Simulation summary

PET-OMat-S (machine-learned potential) run on NiRu3Zr2Si2Ge (Amm2) finished: volume = 15.3 Å^3/atom
MACE-MPA-0 (machine-learned potential) run on InCu3S6 (Cmmm) (remark: doubtful: it relaxed to a cell whose proportions differ from the given one's by over 8%; without LO-TO splitting) finished: top zone-centre optical mode = 402 cm-1
GGA-PBEsol run on Al3Ga2AsSb4 (Cm) finished: volume = 27.7 Å^3/atom
r²SCAN run on Al3Cu2 (P-3m1), -1.6% (10-10) biaxial strain finished: electronic density of states near the Fermi level (within about 0.2 eV) = 0.214 states/eV per atom, strain energy per atom = 5.660 meV atom⁻¹, mean in-plane stress σ∥ (positive = tensile) = -3.850 GPa
LDA run on Pb4TiZr4Sc (P4/m) finished: volume = 22.5 Å^3/atom
HISS run on AlIn3GaN5 (R3m) finished: calculated smallest valence-to-conduction band gap at the same k-point = 1.974 eV, mh* (harmonic average over directions) = 0.488 mₑ
r²SCAN+D3(BJ) run on Nb2FeS6 (Cm), uniaxial strain ε = +0.8% along [010] (remark: doubtful) finished: mh* (harmonic average over directions) = 2.272 mₑ
LDA (VWN) run on ZnPtTaLi (F-43m) finished: effective mass of electrons = 0.32 mₑ
HLE17 run on Sn2MoO6 (P42/mnm) finished: optical absorption threshold at 10 per micron = 2.975 eV, reflectivity R(λ = 589 nm) = 16.26 %, index of refraction at 589 nm = 2.351, imaginary refractive index (589 nm) = 0.024, index of refraction at 193 nm = 2.113, imaginary refractive index (193 nm) = 0.949
GGA-PBEsol run on TiCuInCl6 (P312) (remark: doubtful: the cell is unstable against strain in DFT) finished: elastic constant C11 = 37.63 GPa, elastic constant C12 = 28.50 GPa, elastic constant C13 = 14.91 GPa, elastic constant C33 = 16.72 GPa, elastic constant C44 = 4.47 GPa
MACE-MPA-0 (machine-learned potential) run on CuNi6Ti5 (Immm) finished: arithmetic mean of the Voigt and Reuss shear moduli = 29.11 GPa, E_VRH = 81.69 GPa, νH = 0.403, longitudinal wave speed cL in a polycrystal = 5.128 km/s, transverse acoustic velocity vT in polycrystalline form = 2.067 km/s, Debye temperature derived from elastic moduli = 294.1 K
PBEsol+DMFT run on CoRh2As (I4/mmm), at the lattice parameters of Rh2CoSb finished: largest lasting magnetic moment of any d shell in the paramagnetic regime = 1.657 Bohr magnetons, highest instantaneous on-site magnetic moment of the d electrons = 1.906 Bohr magnetons
HSE run on Ti7P3 (P63mc) finished: volume = 15.0 Å^3/atom
TASK run on Pb2ScNaO6 (R3) finished: calculated band gap = 1.60 eV
r²SCAN run on Tl2HgSnS4 (C2) (remark: doubtful) finished: effective mass of electrons = 0.43 mₑ
PET-OMat-S+D3(BJ) (machine-learned potential) run on Al5Sb3Te3 (Pmm2), +1.5% biaxial strain in the (001) plane finished: volume = 30.7 Å^3/atom